3C-SiC in F4̄3m, cubic, Rh substitutional on Si, defect charge +1, carrier-phonon scattering not included by HSE06 (partly with r2SCAN force constants) + T-matrix and Boltzmann transport (remark: the same calculation in r2SCAN missed its lab check on dopants that give free carriers; the defect's scattering is probably a little low; may not be converged in the phonon mesh; from a small supercell, whose images affect the defect strongly) => threshold defect concentration (lowering the lattice thermal conductivity at 300 K by 10%) 1.9e+18 cm⁻³, threshold defect concentration (lowering the lattice thermal conductivity at 300 K by 50%) 5.6e+19 cm⁻³